First-principles data

Within PET-OMat-S (machine-learned potential), orthorhombic Lu1 P3 Y1 Zr1 (Cmcm) is found to have an isotropic aggregate VS of 3.283 km s⁻¹ and a θD from the mean sound velocity of 394.8 K.
Within PET-OMat-S (machine-learned potential), orthorhombic Al1 Ga1 Ge2 Sr2 Zn4 (Amm2) is found to have an isotropic aggregate VS of 2.535 km s⁻¹ and a θD from the mean sound velocity of 303.1 K.
Within PBEsol, RbTlI2O6 (Pm) is found to have an isotropic aggregate VS of 1.659 km s⁻¹ and a θD from the mean sound velocity of 210.1 K.
Within MACE-MPA-0 (machine-learned potential), tetragonal Hf1 Mo1 Pt1 Ti1 (I4/mmm) is found to have an isotropic aggregate VS of 2.289 km s⁻¹ and a θD from the mean sound velocity of 297.1 K.
2H-SiC (initial structure: wurtzite) was studied in PBEsol, where its isotropic aggregate VS equals 7.580 km s⁻¹ and its θD from the mean sound velocity equals 1140 K. In experiments on SiC (3C, F-43m), the Debye temperature is 1200 K. In experiments on SiC (phase not stated), the transverse speed of sound is 7485 m/s (ceramic).
orthorhombic Hg1 S2 Se2 Zn3 (Pmm2) was studied in LDA, where its isotropic aggregate VS equals 2.139 km s⁻¹ and its θD from the mean sound velocity equals 256.5 K.
Within HSE06, orthorhombic Ca2 S1 Se2 Sr1 (Immm) is found to have an isotropic aggregate VS of 3.032 km s⁻¹ and a θD from the mean sound velocity of 334.5 K.
Within EAM (force field), TiNi2Pt2 (C2/m) is found to have an isotropic aggregate VS of 1.905 km s⁻¹ and a θD from the mean sound velocity of 268.8 K.
monoclinic Ba1 Cs2 Sn2 Te4 (C2/m) was studied in PBEsol, where its isotropic aggregate VS equals 1.352 km s⁻¹ and its θD from the mean sound velocity equals 130.2 K.
monoclinic Na4 Ni3 Pd3 (Cm) was studied in r2SCAN (remark: doubtful), where its isotropic aggregate VS equals 2.030 km s⁻¹ and its θD from the mean sound velocity equals 254.6 K.
ZnHgSe2 (Cm) was studied in PET-OMat-S+D3(BJ) (machine-learned potential), where its isotropic aggregate VS equals 1.625 km s⁻¹ and its θD from the mean sound velocity equals 183.8 K.
PbTi4O9 (C2) was studied in PBEsol, where its isotropic aggregate VS equals 1.958 km s⁻¹ and its θD from the mean sound velocity equals 277.0 K.
orthorhombic Al2 S2 Se1 (Imm2) was studied in PBEsol, where its isotropic aggregate VS equals 2.650 km s⁻¹ and its θD from the mean sound velocity equals 311.2 K.
Within PBEsol, monoclinic O9 Si4 Sn1 (C2) is found to have an isotropic aggregate VS of 4.038 km s⁻¹ and a θD from the mean sound velocity of 600.0 K.
tetragonal As1 Bi2 In4 P1 (I4̄) was studied in PET-MAD-S 1.6+D3(BJ) (machine-learned potential), where its isotropic aggregate VS equals 1.872 km s⁻¹ and its θD from the mean sound velocity equals 197.0 K.
orthorhombic Al1 Co10 Ti1 (Imm2) was studied in PET-OMat-S (machine-learned potential), where its isotropic aggregate VS equals 2.972 km s⁻¹ and its θD from the mean sound velocity equals 441.5 K.
Ba2SrCa3As6 (R32) was studied in BEEF-vdW, where its isotropic aggregate VS equals 2.373 km s⁻¹ and its θD from the mean sound velocity equals 248.2 K.
Within HISS+SOC, tetragonal Bi1 Ca4 I1 S1 Se1 (I4̄m2) is found to have an isotropic aggregate VS of 2.484 km s⁻¹ and a θD from the mean sound velocity of 264.7 K.
triclinic Ga1 S1 Se2 Te1 Y1 Zn1 (P1) was studied in r2SCAN (remark: doubtful: it relaxed to a cell whose proportions differ from the given one's by over 8%), where its isotropic aggregate VS equals 1.632 km s⁻¹ and its θD from the mean sound velocity equals 179.8 K.
Within SevenNet-l3i5 (machine-learned potential), orthorhombic Ru10 Ta1 Ti1 (Imm2) is found to have an isotropic aggregate VS of 1.987 km s⁻¹ and a θD from the mean sound velocity of 276.1 K.
rock-salt MgS (Fm-3m) was studied in PBEsol, where its isotropic aggregate VS equals 4.524 km s⁻¹ and its θD from the mean sound velocity equals 575.3 K.
Within PBEsol, monoclinic Ge4 Si3 Sn5 (Cm) is found to have an isotropic aggregate VS of 2.427 km s⁻¹ and a θD from the mean sound velocity of 269.4 K.
AgZn2AlS2O2 (Fmm2) was studied in PBEsol, where its isotropic aggregate VS equals 2.266 km s⁻¹ and its θD from the mean sound velocity equals 304.6 K.
Within PBEsol, orthorhombic Ir1 Mo1 Ni1 W1 (Pmmm) is found to have an isotropic aggregate VS of 3.055 km s⁻¹ and a θD from the mean sound velocity of 423.5 K.